Computed values

Compound & Symmetry & Case & Functional & Remark & Result \\
\hline
Ca1 Cu4 In1 & F-43m & uniaxial ε_[001] = +1.5%, ε$_{⊥}$ = 0 & PET-OMat-S (machine-learned potential) & - & lowest optical phonon frequency at Γ (imaginary shown as negative) 94.41 cm-1 \\
ordered In$_{0.75}$Ga$_{0.25}$Sb & Amm2 & - & PBEsol & - & lowest optical phonon frequency at Γ (imaginary shown as negative) 29.31 cm-1; isotropic average of the lattice thermal conductivity tensor at 300 K 9.207 W/m·K; isotopically pure lattice thermal conductivity κ$_{pure}$ at 300 K, averaged over x, y and z 9.257 W/m·K \\
KAu2P2 & I4/mmm & - & BEEF-vdW & - & lowest optical phonon frequency at Γ (imaginary shown as negative) 24.21 cm-1 \\
Ni3 Pd1 & I4/mmm & - & EAM (force field) & - & lowest optical phonon frequency at Γ (imaginary shown as negative) 161.2 cm-1 \\
Pb3 S2 Se3 Sn2 & R3m & -1.5% (11-20) biaxial strain & PBEsol & - & lowest optical phonon frequency at Γ (imaginary shown as negative) 35.20 cm-1 \\
Al1 Au1 Cu1 & Ama2 & - & EAM (force field) & - & lowest optical phonon frequency at Γ (imaginary shown as negative) 67.30 cm-1 \\
Ga5N4Sb & I-4m2 & - & MACE-MPA-0 (machine-learned potential) & doubtful: it relaxed to a cell whose proportions differ from the given one's by over 8% & lowest optical phonon frequency at Γ (imaginary shown as negative) 39.94 cm-1 \\
Li2TiF6 & P-31m & - & SevenNet-0 (machine-learned potential) & - & lowest optical phonon frequency at Γ (imaginary shown as negative) 151.3 cm-1 \\